Simulation summary

Q: What does rev-vdW-DF2 give for solid Ir(hfac)3 (molecular crystal, space group P21/c, Z = 4 in the primitive cell, hypothetical structure based on the Cr analogue)?
A: The volumetric mass density is 2.495 g/cm3 and the length of the unique-axis lattice vector is 13.030 Å.

Task: estimate the r²SCAN result for an O atom (bonded to 2 Ga and 1 Zn; 2.94 Å from the defect) at an O vacancy holding one H (charge +1; as H on metal; the missing O was bonded to 1 In and 2 Ga; nearest metals Ga at 1.8 Å, Ga at 1.8 Å, In at 2.2 Å, Zn at 3.4 Å and In at 3.4 Å) in InGaZnO₄ in a low-density amorphous state at 5.53 g/cm³ (remark: not checked against measurements; a learned potential made the glass; without the cell's charged background, about 0.2 eV higher per unit of positive charge; with the core hole its sign may differ).
Answer: initial-state O 1s core-level binding energy shift relative to the O average in the defect-free film 0.36 eV and initial-state contribution to the O 1s binding energy shift, referenced to the same atom with no defect present 0.22 eV

Q: What does HSE give for Al on Si's site next to S on Si's site in diamond cubic Si (Fd-3m) (charge 0, spin 1/2, about Cs symmetry, nucleus: Si with 4 Si at 2.35 to 2.36 Å, 3.65 Å from the atom with the most spin, mean of 2 alike) (remark: the isotropic part lacks core polarization)?
A: The ²⁹Si principal hyperfine coupling constant (smallest in magnitude) is -31.1 MHz, the ²⁹Si A-tensor principal component of second-largest magnitude is -33.3 MHz and the largest-magnitude principal component of A(²⁹Si) is -38.3 MHz.

Q: What does HSE06 on r2SCAN geometries give for B-doped Ge (Fd-3m, 6.8×10²⁰ cm⁻³, 1.56 at.% substitutional B) (periodic neutral impurities, r2SCAN lattice of the undoped host, spin-orbit coupling neglected, conduction band minimum taken at the L point) (remark: this method missed its lab check; the band edge that is followed isn't the host's outermost in this method)?
A: The calculated band gap change of the undoped host at the same hole concentration in a jellium background is -0.015 eV.

Q: What does CCSD(T)//ωB97X-D3(BJ) give for gaseous SbHCl2 (name: dichlorohydridoantimony) (remark: not checked against measurements)?
A: The VIE is 10.17 eV, the first adiabatic ionization energy (cation relaxes to a rearranged structure) is 9.17 eV, the vertical electron affinity EA_v is 0.25 eV, the adiabatic electron affinity EA_ad is 1.76 eV and the E(neutral) − E(anion) at the anion's equilibrium geometry is 3.50 eV.

Task: estimate the r2SCAN+rVV10 result for the etch step *HfF4 + HCl(g) → *HfF4-Cl + H (on 1 O) (HCl splitting its H-Cl bond) on non-crystalline HfO₂ with 6.7 F atoms per square nanometre (1.19 nm² cell, Hf site starting with 1.96, 2.03 and 2.03 Å bonds to O and 2.16, 2.18, 2.25 and 2.43 Å bonds to F) (remark: not checked against measurements; a barrierless path may exist; a higher saddle may lie on the way; one patch of a glass that a learned potential made; one site of one small amorphous model; other bonds change too; the product isn't quite the equation's; the saddle covers only a later part of the step; the saddle covers only part of the step; the saddle may be that of another motion; the surface is metastable, as it has a lower form).
Answer: Eb,rev 0.61 eV

Q: What does r2SCAN with HSE06 band edges give for interstitial N in ferroelectric LiTaO3 (R3c) (remark: a lower state may be missing; the host's gap is unsure)?
A: The transition level ε(-1/-3) measured from the VBM is 4.14 eV and the transition level ε(-1/-3) measured down from the CBM is 1.30 eV.

Q: What does r2SCAN with HSE06 band edges give for P_{Al} in monoclinic ordered Sc₀.₁₂₅Al₀.₈₇₅N (Cm) (ordered alloy, Wyckoff position 2a, coordinated by 4 N at an average distance of 1.91 Å) (remark: a charge may not be stable; such peaks were too low in GaN)?
A: The emission maximum assuming radiative hole capture by a center of charge -1 is 2.99 eV.

Task: estimate the ωB97M-V//PBE0-D3(BJ) result for the gas-phase reaction ZnCl(dmp) → ZnCl + dmp (dmp: 3-dimethylaminopropyl) (remark: not checked against measurements; unsure, as CCSD(T) disagrees).
Answer: bond dissociation energy at 298 K (as an enthalpy) 350.2 kJ/mol, Gibbs free energy change of the reaction at 298 K and 1 bar 294 kJ/mol, Gibbs free energy change of the reaction at 500 K and 1 bar 254 kJ/mol and Gibbs free energy change of the reaction at 700 K and 1 bar 215 kJ/mol

Q: What does HSE give for defect-free O site near the all-amorphous interface of Al₂O₃ on In₃GaZn₂O₈ (6.8 Å into the amorphous In3GaZn2O8 from interface 1, total charge +1, reaction: O-H → H on another O, sought towards the channel's middle) (remark: one path at one site in one model; the start is hardly a minimum; the products have a lower arrangement; not checked against measurements)?
A: The EFS − EIS is -0.13 eV.

Task: estimate the scalar-relativistic r2SCAN result for the isolated neutral P–Pd diatomic system (lowest electronic state found, unrestricted calculation).
Answer: total spin squared ⟨S²⟩ at an interatomic distance of 1.2 Å 3.76, total spin squared ⟨S²⟩ at an interatomic distance of 1.3 Å 3.76, total spin squared ⟨S²⟩ at an interatomic distance of 1.4 Å 3.76, total spin squared ⟨S²⟩ at an interatomic distance of 1.5 Å 3.76, total spin squared ⟨S²⟩ at an interatomic distance of 1.6 Å 3.76 and total spin squared ⟨S²⟩ at an interatomic distance of 1.8 Å 3.76

Task: estimate the RPBE + harmonic transition-state theory on rescaled r2SCAN geometries and vibrations result for migration of the O interstitial in orthorhombic rhodium silicide (Pnma) (direction of maximum diffusivity [010], in O₂ at 1 bar, extrapolated from infinite dilution, compound phases not considered) (remark: not checked against measurements; rough, as the barrier is comparable to kT).
Answer: log₁₀ of the permeability Φ (atoms m⁻¹ s⁻¹) at 100 °C 6.8, log₁₀ of the permeability Φ (atoms m⁻¹ s⁻¹) at 400 °C 11.5 and log₁₀ of the permeability Φ (atoms m⁻¹ s⁻¹) at 800 °C 13.8

Task: estimate the ωB97M-V/C-PCM//B3LYP-D4 result for the aqueous cleavage of the Mo-O bond of MoO2(OH)-OMoO2OH (a cluster model of MoO3) by HCl (3 further explicit waters, etchant at 1 mol/L, its parts already together, an alternative to the lowest path found, direct path with no adduct) (remark: this method missed its lab check; the metal has fewer neighbors than in many solids, so may react far more easily than its film; the metal may hold too few waters; ωB97M-V's barriers on metals are below measured ones; forms with a further bridge, which can be much lower, were left out).
Answer: Gibbs free energy barrier at 25 °C (largest rise from the reactants or any preceding minimum) 131.4 kJ/mol

Q: What does r2SCAN+rVV10//rev-vdW-DF2 give for NbI* → Nb* + I* on Si-terminated NbSi₂(101̄2) (remark: this method puts whole depositions too far uphill; the surface itself rearranges)?
A: The reaction energy with each species adsorbed separately is 0.43 eV.

Task: estimate the RPBE ΔSCF on r2SCAN+rVV10 geometries result for a surface Co atom (bonded to H and 9 Co; level with the adsorbate-free surface's top heavy atom; one of 4 alike) beside reacted CoCp2 (split into C10H8Co (on Co) and 2 × H (on Co)) on bare Co(0001) surface (surface coverage 1.19 nm⁻²) (remark: its lab check passed, but had no case like this; other products may be lower; about the mean of a spin-split line).
Answer: Co 2p3/2 chemical shift referenced to the substrate's own Co 2p3/2 line -0.13 eV

Task: estimate the r²SCAN result for an intact O₂ molecule in the interstitial space of amorphous In–Ga–Zn oxide (In/Ga/Zn = 1/2/1) (next to a void, where at charge 0 it settles as molecular O₂ in the triplet state, both O atoms lacking bonds to metal cations) (remark: a learned potential made the glass; not checked against measurements, and a related check on crystals missed; one site in one model; includes a lasting rearrangement of the glass).
Answer: transition level ε(0/-2) measured down from the CBM 0.71 eV and transition level ε(-1/-2) measured down from the CBM 0.87 eV

Q: What does rev-vdW-DF2 give for the reaction Rh(cyclo[CCHCHCHCH])(CH2CHCHCH2)* → Rh(CH2CHCHCH2)* + cyclo[CCHCHCHCH]* on Rh(211) (remark: this method missed its lab check; no saddle, and the path may rise further)?
A: The maximum energy along the proposed reaction path, relative to the adsorbed reactant is 0.52 eV.

Task: estimate the LAK on r2SCAN geometries result for a Ga atom (with a share of the trapped electrons; neighbours O at 1.92, 1.92, 1.96 and 2.02 Å; nearest metal Ga at 2.65 Å; 2.22 Å from the defect) at an O vacancy holding one H (charge -1; as H on metal; the missing O was bonded to 1 In and 2 Ga; nearest metals Ga at 2.0 Å, In at 2.1 Å, Ga at 2.2 Å, Ga at 2.6 Å and Ga at 3.4 Å) in a-In–Ga–Zn–O with cation ratio In:Ga:Zn = 2:3:1 (remark: such values missed their lab check; a learned potential made the glass; it may ionize in a larger cell; metals trap two of the electrons, and in HSE06 such forms are almost never as stable as charge +1).
Answer: ⁷¹Ga quadrupolar coupling constant C_Q 17.2 MHz and electric field gradient asymmetry parameter 0.18

Q: What does ωB97X-D3(BJ) give for gaseous SiCl2(OEt) (name: dichloro(ethoxo)silicon)?
A: The E_ZPE is 2.047 eV.

Task: estimate the rev-vdW-DF2 result for an ordered monolayer of the carboxylic acid C7H6O2 (R-COOH → RCOO* + ½ H2, R = phenyl) on clean ruthenium (0001) surface (areal density 3.97 nm⁻², 2-molecule supercell) (remark: this kind of calculation missed its lab check).
Answer: ML thickness (top atom of uncoated substrate to top atom of film, leaving out H) 6.7 Å

Task: estimate the B2GP-PLYP-D3(BJ)//ωB97X-D3(BJ) result for gaseous AsCl2(NCO) (name: dichloro(isocyanato)arsine) (remark: not checked against measurements).
Answer: VIE 10.98 eV, AIE 10.19 eV, vertical electron affinity EA_v 0.05 eV, adiabatic electron affinity EA_ad 1.87 eV and E(neutral) − E(anion) at the anion's equilibrium geometry 3.74 eV

Task: estimate the transition-state theory on rev-vdW-DF2//r2SCAN+rVV10 result for the reaction O-H* + Si3H8 → O-SiH(SiH3)2* + H2 on a-SiO₂ (4.1 OH/nm²) (supercell area 1.45 nm², p_gas = 10 Pa) (remark: this method missed its lab check on sticking probabilities; one patch of a glass that a learned potential made; the slab has a lower form).
Answer: Arrhenius activation energy for reaction from the adsorbed state (250 °C) 1.41 eV, log10 of the rate constant from the adsorbed state in s⁻¹ at 250 °C -1.8, log10 of the backward rate constant (s⁻¹) at 250 °C -9.4 and log10 of the reaction probability at 250 °C -14.0

Task: estimate the r²SCAN result for the coherent twin boundary on (111) in cubic platinum (Fm3̄m) (remark: rough).
Answer: excess volume per unit fault area, ΔV/A 0.04 Å

Task: estimate the optB88-vdW//rev-vdW-DF2 result for the reaction C2H2* + O* → CHC* + OH* on Mo(111) (remark: not checked against measurements).
Answer: reaction energy with each species adsorbed separately 0.27 eV